First-principles data

scalar-relativistic r2SCAN predicts that a pair of neutral Ca and Ta atoms in vacuum (lowest-energy state found, μ > 0 for Ta(δ+) polarity) has a μ(R = 2.2 Å) of -2.96 D and a μ(R = 2.4 Å) of -2.00 D.

ωB97X-D3(BJ) predicts that gaseous Ni(SiH3)2Cl2 has a dipole moment of 1.87 D.

ωB97M-V without VV10//ωB97X-D3(BJ) predicts that gaseous GaCp (name: (cyclopentadienyl)gallium) has a dipole moment of 0.26 D.

ωB97M-V without VV10//ωB97X-D3(BJ) predicts that gaseous SiCl4(NHMe2) (name: tetrachloro(dimethylamine)silicon) has a dipole moment of 6.43 D.

PBE0-D3(BJ) predicts that gaseous Ge(acac)2 (acac: acetylacetonato) has a dipole moment of 4.37 D, an energy of the highest occupied molecular orbital of -6.62 eV, a theoretical H-L gap of 5.27 eV, a zero-point vibrational correction of 590.8 kJ/mol, a S° at T = 298 K of 565 J/(mol K) and a calculated harmonic wavenumber of the strongest IR absorption band of 1574 1/cm.

scalar-relativistic r2SCAN predicts that a pair of neutral Na and Bi atoms in vacuum (lowest-energy state found, μ > 0 for Bi(δ+) polarity) has a μ(R = 0.6 Å) of 3.03 D, a μ(R = 0.7 Å) of 1.56 D, a μ(R = 0.8 Å) of -1.42 D, a μ(R = 0.9 Å) of -4.51 D, a μ(R = 1 Å) of -3.76 D and a μ(R = 1.1 Å) of -3.80 D.

rev-vdW-DF2 gives gaseous Mo(C6H6)(CO)3 (from the crystal with space group P21/m, 2 formula units per primitive cell) a dipole moment of 6.41 D, a smallest harmonic vibrational wavenumber ν̃_min of 7 1/cm and a mean Mo–C bond distance of 2.233 angstrom.

ωB97M-V without VV10//ωB97X-D3(BJ) gives gaseous MnS (name: manganese monosulfide) a dipole moment of 6.63 D.